First-principles data

ordered Sc2CuGa0.5Al0.5 (R-3m), Si_Al, 1 in 4 by BEEF-vdW => average DOS within approximately ±0.4 eV of the Fermi level 0.747 states/eV per atom
Hf4PtSe6Te4 (P3m1), P substituting for Te (site 4 of 4), 25% P by r2SCAN+D3(BJ) => average DOS within approximately ±0.4 eV of the Fermi level 0.251 states/eV per atom
WRuCo2 (P4/mmm), neutral Co vacancy, 32-atom cell by HSEsol => average DOS within approximately ±0.4 eV of the Fermi level 0.345 states/eV per atom
In5AlN4As2 (P3m1), Pb substituting for In (site 1 of 5), 1 in 15 by r2SCAN+SOC => average DOS within approximately ±0.4 eV of the Fermi level 0.134 states/eV per atom
Hf4NiGe (I422) by WC => average DOS within approximately ±0.4 eV of the Fermi level 1.086 states/eV per atom
YbCu2 (P63/mmc) by HSE06 => average DOS within approximately ±0.4 eV of the Fermi level 0.417 states/eV per atom
V3Al2C (P4132), Cd substituting for Al, 1 in 8 by revTPSS => average DOS within approximately ±0.4 eV of the Fermi level 0.518 states/eV per atom
La6ZrO12 (R-3), neutral Cu interstitial, 38-atom cell by r2SCAN => average DOS within approximately ±0.4 eV of the Fermi level 0.245 states/eV per atom, electron spin polarization in an energy window around EF -14.40 %, total spin magnetic moment of the cell 1 μB, maximum local spin moment 0.421 μB